Calculated properties

Compound & Symmetry & Case & Theory & Sn isomer shift δ (vs. CaSnO$_{3}$ or SnO$_{2}$) [mm/s] & Quadrupolar splitting for Sn [mm/s] & V$_{zz}$ at the Sn nucleus [×10²¹ V/m²] & Asymmetry parameter of the electric field gradient at Sn \\
\hline
hexagonal AlSc$_{6}$Sn$_{2}$ & P-62m, hexagonal & 119Sn Mössbauer spectrum & r2SCAN meta-GGA & 1.76 & -0.60 & 7.23 & 0.00 \\